{"formula": "rhombohedral NaLi6TaO6", "sg": "R-3m", "xc": "r2SCAN, of the electrons alone, at long wavelengths", "refractive index": 1.773, "birefringence magnitude": 0.035}